Relaxed structures from a DFT study of an adlayer of atomic P on Al-terminated NiAl(100)

They can include metastable forms and reference structures, such as a clean host or a free molecule. Learned potentials proposed many of the starting structures, and made any amorphous part.

A slab (Al48Ni36P16), relaxed in rev-vdW-DF2 with the first 48 atoms held:
100
Lattice="10.3862 0 0 -3.9947 9.5872 0 0 0 25" pbc="T T F"
Al 1.997 0.4 6
Al 5.992 1.198 6
Al -0.399 1.997 6
Al 3.595 2.796 6
Al 7.59 3.595 6
Al 1.198 4.394 6
Al 5.193 5.193 6
Al -1.198 5.992 6
Al 2.796 6.791 6
Al 6.791 7.59 6
Al 0.399 8.389 6
Al 4.394 9.188 6
Ni 0 0 7.44
Ni 3.995 0.799 7.44
Ni 7.989 1.598 7.44
Ni 1.598 2.397 7.44
Ni 5.593 3.196 7.44
Ni -0.799 3.995 7.44
Ni 3.196 4.794 7.44
Ni 7.19 5.593 7.44
Ni 0.799 6.392 7.44
Ni 4.794 7.19 7.44
Ni -1.598 7.989 7.44
Ni 2.397 8.788 7.44
Al 1.997 0.4 8.881
Al 5.992 1.198 8.881
Al -0.399 1.997 8.881
Al 3.595 2.796 8.881
Al 7.59 3.595 8.881
Al 1.198 4.394 8.881
Al 5.193 5.193 8.881
Al -1.198 5.992 8.881
Al 2.796 6.791 8.881
Al 6.791 7.59 8.881
Al 0.399 8.389 8.881
Al 4.394 9.188 8.881
Ni 0 0 10.321
Ni 3.995 0.799 10.321
Ni 7.989 1.598 10.321
Ni 1.598 2.397 10.321
Ni 5.593 3.196 10.321
Ni -0.799 3.995 10.321
Ni 3.196 4.794 10.321
Ni 7.19 5.593 10.321
Ni 0.799 6.392 10.321
Ni 4.794 7.19 10.321
Ni -1.598 7.989 10.321
Ni 2.397 8.788 10.321
Al 1.966 0.359 11.747
Al 5.982 1.18 11.708
Al -0.394 1.99 11.702
Al 3.603 2.799 11.705
Al 1.191 4.426 11.71
Al 5.219 5.22 11.739
Al 2.808 6.809 11.726
Al 4.389 9.156 11.721
Al 7.598 3.61 11.751
Al -1.204 6.015 11.78
Al 6.81 7.57 11.805
Al 0.386 8.39 11.76
Ni 8.008 1.526 13.102
Ni 1.612 2.42 13.091
Ni 5.588 3.201 13.129
Ni -0.765 3.98 13.128
Ni 3.179 4.829 13.139
Ni 10.306 0.016 13.198
Ni 3.936 0.773 13.17
Ni 0.882 6.468 13.195
Ni 2.412 8.777 13.233
Ni 4.736 7.221 13.254
Ni -1.579 7.979 13.344
Ni 7.248 5.564 13.352
Al 5.931 1.23 14.441
Al -0.339 2.029 14.534
Al 3.59 2.788 14.528
Al 1.273 4.36 14.521
Al 5.096 5.131 14.513
Al 1.959 0.491 14.557
Al 7.656 3.296 14.613
Al 6.611 7.599 14.64
Al -0.865 5.931 14.657
Al 2.803 6.79 14.689
Al 0.428 8.488 14.736
Al 4.346 9.262 14.725
P 7.516 5.307 15.739
P -1.894 7.878 16.013
P 1.27 0.222 16.84
P 6.02 1.048 16.782
P 0.136 2.564 16.832
P 0.51 4.741 16.765
P 5.634 5.082 16.812
P 8.354 2.539 17.042
P 3.528 2.911 16.963
P 8.078 0.332 17.146
P 2.99 6.67 17.119
P 0.55 9.061 17.22
P 5.561 3.009 17.94
P 5.057 6.863 17.858
P 3.027 0.957 17.985
P 2.377 4.748 17.969

A slab (Al48Ni36P16), relaxed in rev-vdW-DF2 with the first 48 atoms held:
100
Lattice="10.3862 0 0 -3.9947 9.5872 0 0 0 25" pbc="T T F"
Al 1.997 0.4 6
Al 5.992 1.198 6
Al -0.399 1.997 6
Al 3.595 2.796 6
Al 7.59 3.595 6
Al 1.198 4.394 6
Al 5.193 5.193 6
Al -1.198 5.992 6
Al 2.796 6.791 6
Al 6.791 7.59 6
Al 0.399 8.389 6
Al 4.394 9.188 6
Ni 0 0 7.44
Ni 3.995 0.799 7.44
Ni 7.989 1.598 7.44
Ni 1.598 2.397 7.44
Ni 5.593 3.196 7.44
Ni -0.799 3.995 7.44
Ni 3.196 4.794 7.44
Ni 7.19 5.593 7.44
Ni 0.799 6.392 7.44
Ni 4.794 7.19 7.44
Ni -1.598 7.989 7.44
Ni 2.397 8.788 7.44
Al 1.997 0.4 8.881
Al 5.992 1.198 8.881
Al -0.399 1.997 8.881
Al 3.595 2.796 8.881
Al 7.59 3.595 8.881
Al 1.198 4.394 8.881
Al 5.193 5.193 8.881
Al -1.198 5.992 8.881
Al 2.796 6.791 8.881
Al 6.791 7.59 8.881
Al 0.399 8.389 8.881
Al 4.394 9.188 8.881
Ni 0 0 10.321
Ni 3.995 0.799 10.321
Ni 7.989 1.598 10.321
Ni 1.598 2.397 10.321
Ni 5.593 3.196 10.321
Ni -0.799 3.995 10.321
Ni 3.196 4.794 10.321
Ni 7.19 5.593 10.321
Ni 0.799 6.392 10.321
Ni 4.794 7.19 10.321
Ni -1.598 7.989 10.321
Ni 2.397 8.788 10.321
Al 1.989 0.403 11.737
Al 5.987 1.191 11.721
Al -0.397 1.997 11.73
Al 3.594 2.8 11.723
Al 7.601 3.595 11.736
Al 1.191 4.395 11.725
Al 5.198 5.193 11.722
Al -1.199 5.993 11.727
Al 2.797 6.792 11.725
Al 6.79 7.586 11.725
Al 0.397 8.393 11.724
Al 4.4 9.186 11.723
Ni 3.973 0.806 13.142
Ni 5.606 3.192 13.126
Ni 7.965 1.605 13.169
Ni 1.618 2.387 13.187
Ni -0.786 3.996 13.184
Ni 3.184 4.8 13.15
Ni 7.216 5.577 13.189
Ni 0.777 6.417 13.182
Ni 4.815 7.169 13.195
Ni -1.626 8.011 13.176
Ni 2.42 8.775 13.162
Ni 6.387 9.576 13.166
Al 5.986 1.206 14.577
Al -0.416 1.985 14.554
Al 3.631 2.789 14.605
Al 1.233 4.401 14.566
Al 5.194 5.145 14.56
Al -1.175 6.034 14.594
Al 2.787 6.781 14.582
Al 6.794 7.559 14.605
Al 0.368 8.447 14.564
Al 4.392 9.183 14.572
Al 1.966 0.38 14.747
Al 7.588 3.614 14.698
P -1.021 4.534 16.741
P 1.506 8.92 16.708
P 0.842 1.937 16.8
P 9.008 1.904 16.848
P 4.325 4.536 16.755
P -3.549 8.907 16.822
P 6.033 1.9 16.919
P 3.766 1.954 16.926
P 6.483 4.106 16.941
P 1.147 4.17 16.945
P 1.833 6.728 16.911
P 4.035 6.726 16.906
P -0.646 9.33 16.918
P -1.187 6.69 17.002
P 6.987 6.738 16.98
P 4.665 9.268 16.958

A slab (Al48Ni36P16), relaxed in rev-vdW-DF2 with the first 48 atoms held:
100
Lattice="10.3862 0 0 -3.9947 9.5872 0 0 0 25" pbc="T T F"
Al 1.997 0.4 6
Al 5.992 1.198 6
Al -0.399 1.997 6
Al 3.595 2.796 6
Al 7.59 3.595 6
Al 1.198 4.394 6
Al 5.193 5.193 6
Al -1.198 5.992 6
Al 2.796 6.791 6
Al 6.791 7.59 6
Al 0.399 8.389 6
Al 4.394 9.188 6
Ni 0 0 7.44
Ni 3.995 0.799 7.44
Ni 7.989 1.598 7.44
Ni 1.598 2.397 7.44
Ni 5.593 3.196 7.44
Ni -0.799 3.995 7.44
Ni 3.196 4.794 7.44
Ni 7.19 5.593 7.44
Ni 0.799 6.392 7.44
Ni 4.794 7.19 7.44
Ni -1.598 7.989 7.44
Ni 2.397 8.788 7.44
Al 1.997 0.4 8.881
Al 5.992 1.198 8.881
Al -0.399 1.997 8.881
Al 3.595 2.796 8.881
Al 7.59 3.595 8.881
Al 1.198 4.394 8.881
Al 5.193 5.193 8.881
Al -1.198 5.992 8.881
Al 2.796 6.791 8.881
Al 6.791 7.59 8.881
Al 0.399 8.389 8.881
Al 4.394 9.188 8.881
Ni 0 0 10.321
Ni 3.995 0.799 10.321
Ni 7.989 1.598 10.321
Ni 1.598 2.397 10.321
Ni 5.593 3.196 10.321
Ni -0.799 3.995 10.321
Ni 3.196 4.794 10.321
Ni 7.19 5.593 10.321
Ni 0.799 6.392 10.321
Ni 4.794 7.19 10.321
Ni -1.598 7.989 10.321
Ni 2.397 8.788 10.321
Al 2.002 0.359 11.732
Al 5.992 1.249 11.742
Al -0.407 1.974 11.697
Al 3.625 2.812 11.733
Al 1.193 4.398 11.675
Al 2.81 6.807 11.695
Al 0.368 8.385 11.732
Al 4.402 9.186 11.69
Al 7.559 3.623 11.789
Al 5.224 5.188 11.793
Al -1.238 5.99 11.786
Al 6.809 7.548 11.792
Ni 4.01 0.828 13.124
Ni 8.019 1.559 13.122
Ni 1.569 2.385 13.098
Ni -0.711 3.927 13.124
Ni 3.121 4.816 13.105
Ni 0.851 6.397 13.112
Ni 2.398 8.831 13.099
Ni 10.36 -0.001 13.162
Ni 4.764 7.248 13.167
Ni 5.572 3.218 13.423
Ni -1.623 7.915 13.377
Ni 7.155 5.57 13.49
Al 2.021 0.465 14.513
Al 1.223 4.384 14.538
Al 3.459 2.764 14.562
Al 7.886 3.389 14.595
Al -1.019 5.838 14.616
Al 2.731 6.907 14.595
Al 0.472 8.396 14.572
Al 4.335 9.243 14.622
Al 6.012 1.098 14.67
Al -0.287 1.941 14.699
Al 4.842 5.314 14.664
Al 6.583 7.648 14.728
P 5.686 3.252 15.893
P 6.952 5.186 15.885
P -1.694 7.937 15.903
P 4.688 0.41 16.78
P 9.606 0.392 16.76
P 3.298 7.845 16.808
P 2.448 0.38 16.871
P 7.372 0.502 16.859
P 0.725 2.911 16.885
P 1.181 5.105 16.854
P 3.451 5.306 16.859
P 0.97 7.819 16.933
P 3.74 3.072 16.979
P 8.935 3.206 16.973
P -1.47 5.43 17.047
P 5.706 7.775 17.013

A slab (Al48Ni36P16), relaxed in rev-vdW-DF2 with the first 48 atoms held:
100
Lattice="10.3862 0 0 -3.9947 9.5872 0 0 0 25" pbc="T T F"
Al 1.997 0.4 6
Al 5.992 1.198 6
Al -0.399 1.997 6
Al 3.595 2.796 6
Al 7.59 3.595 6
Al 1.198 4.394 6
Al 5.193 5.193 6
Al -1.198 5.992 6
Al 2.796 6.791 6
Al 6.791 7.59 6
Al 0.399 8.389 6
Al 4.394 9.188 6
Ni 0 0 7.44
Ni 3.995 0.799 7.44
Ni 7.989 1.598 7.44
Ni 1.598 2.397 7.44
Ni 5.593 3.196 7.44
Ni -0.799 3.995 7.44
Ni 3.196 4.794 7.44
Ni 7.19 5.593 7.44
Ni 0.799 6.392 7.44
Ni 4.794 7.19 7.44
Ni -1.598 7.989 7.44
Ni 2.397 8.788 7.44
Al 1.997 0.4 8.881
Al 5.992 1.198 8.881
Al -0.399 1.997 8.881
Al 3.595 2.796 8.881
Al 7.59 3.595 8.881
Al 1.198 4.394 8.881
Al 5.193 5.193 8.881
Al -1.198 5.992 8.881
Al 2.796 6.791 8.881
Al 6.791 7.59 8.881
Al 0.399 8.389 8.881
Al 4.394 9.188 8.881
Ni 0 0 10.321
Ni 3.995 0.799 10.321
Ni 7.989 1.598 10.321
Ni 1.598 2.397 10.321
Ni 5.593 3.196 10.321
Ni -0.799 3.995 10.321
Ni 3.196 4.794 10.321
Ni 7.19 5.593 10.321
Ni 0.799 6.392 10.321
Ni 4.794 7.19 10.321
Ni -1.598 7.989 10.321
Ni 2.397 8.788 10.321
Al 1.995 0.338 11.736
Al 5.972 1.256 11.744
Al -0.403 1.968 11.691
Al 3.637 2.801 11.733
Al 1.196 4.396 11.691
Al 2.814 6.812 11.688
Al 0.353 8.377 11.746
Al 4.39 9.186 11.694
Al 7.553 3.649 11.79
Al 5.251 5.199 11.794
Al -1.234 5.992 11.802
Al 6.825 7.553 11.808
Ni 3.964 0.76 13.149
Ni 7.972 1.621 13.13
Ni 1.609 2.356 13.099
Ni -0.773 3.869 13.117
Ni 3.208 4.821 13.099
Ni 0.872 6.415 13.089
Ni 2.36 8.863 13.107
Ni 10.347 0.011 13.156
Ni 4.755 7.196 13.179
Ni 5.623 3.299 13.439
Ni -1.579 7.908 13.491
Ni 7.195 5.653 13.58
Al 3.505 2.745 14.514
Al 1.283 4.325 14.464
Al 4.32 9.271 14.501
Al 1.958 0.449 14.582
Al 5.996 1.165 14.643
Al -0.33 1.948 14.636
Al -0.83 5.765 14.601
Al 2.738 6.854 14.552
Al 7.803 3.509 14.692
Al 6.503 7.816 14.749
Al 0.515 8.432 14.707
Al 5.004 5.341 14.771
P 7.46 5.841 15.934
P -1.721 7.75 15.927
P 5.576 3.244 15.988
P 2.697 5.335 16.63
P 3.563 8.449 16.611
P 8.58 1.325 16.727
P 0.503 4.971 16.679
P 3.918 0.346 16.795
P 3.639 2.566 16.901
P 0.282 2.815 16.875
P 1.763 7.291 16.92
P 1.719 0.082 16.986
P 6.548 0.733 17.126
P 8.496 3.435 17.117
P 5.542 5.899 17.165
P 5.657 8.133 17.238
